Simulation summary

GeSe (amorphous), reaction Ge-Ge + HF → Ge-F + H-Ge of one molecule with one Ge-Ge bond, at the first-order saddle point, one 2.55 Å Ge–Ge bond taken as typical, attacked Ge bonded to 2 Se and 2 Ge, leaving Ge to 3 Se and 1 Ge angled at 105°, 115°, 132° from the bond by r²SCAN+rVV10 (remark: a learned potential made the glass) → net Bader charge of the germanium atom under attack 0.76 e, atoms-in-molecules (AIM) net charge of the leaving germanium 0.60 e, partial charge (Bader) on the molecule's F -0.77 e, QTAIM charge of the transferred H atom 0.55 e